HfZr2TiO8 (Cmm2), neutral O vacancy (site 4 of 4), 24-atom cell, from the pure elements; DFT (PBEsol); energy of formation: 6.40 eV
TaSiC₂ (P6₃mc, No. 186), neutral silicon-on-tantalum antisite defect (Si(Ta)), 32-atom supercell, referenced to the pure elements; DFT (PBE) (remark: doubtful: it includes the strain energy of another functional's geometry); energy of formation: -0.13 eV